Compound  Space group  Case  Functional  Remark  Result  experiment
monoclinic Cu2NiGeO5  No. 12  -  r2SCAN+U with the gap of HSE06, with independent particles  -  film's extinction coefficient k at 248 nm 0.46; film's refractive index n at 248 nm 2.09  -
orthorhombic Ba2ZnS3 (barium zinc sulfide)  No. 62  -  r²SCAN  -  formation energy -1.96 eV per atom  -
monoclinic Ba4PbBi3O12 (barium lead bismuth oxide)  No. 12  -  r²SCAN  -  density 7.98 g/cm³; energy above competing phases 5 meV/atom; cohesive energy 4.57 eV/atom; states at Fermi level 0.09 per eV per atom  -
chalcopyrite ZnGeP2  I-42d  -  r2SCAN with independent particles and HSE06's gap, where absorption reaches 1 per μm  by direct transitions alone, 0.56 eV above the indirect gap  photon energy at which absorption reaches 1 per μm 2.43 eV  -
tetragonal Cd2SiS4  No. 82  carriers: both  PBEsol, with HSE06's band energies  -  size of the Seebeck coefficient with 10¹⁸ holes per cm³, by that model 560 μV/K; holes' density-of-states mass on HSE06's bands 2.27 mₑ; ambipolar mobility 24.3 cm²/(V s)  -
triclinic CuFe2V3O12 (copper iron vanadium oxide)  No. 2  -  r2SCAN+U  -  calculated band gap 0.83 eV  -
trigonal CsSc(SO4)2  No. 164  -  r2SCAN+rVV10  -  magnetic moment 0.00 μB per atom  -
Mg2CdTe3  Cc  -  r2SCAN+rVV10  -  density 4.45 g/cm³; energy above competing phases 2 meV/atom; cohesive energy 2.92 eV/atom  -
NaBaSi  Cmcm  -  r2SCAN with the coupling to phonons  -  Sommerfeld coefficient γ in r2SCAN, with any correction for spin-orbit coupling 3.06 mJ/(mol K²)  -
hexagonal ZrReGe (zirconium rhenium germanide)  No. 189  -  r²SCAN  -  volume 16.7 Å³ per atom  -
Dy2O3  Ia-3  -  r2SCAN+rVV10  -  bulk modulus 160 GPa  bulk modulus = 150 GPa (293 K)
tetragonal Ba5AlI4 (barium aluminum iodide)  No. 87  (121) face  r²SCAN  -  surface energy 0.35 J/m²  -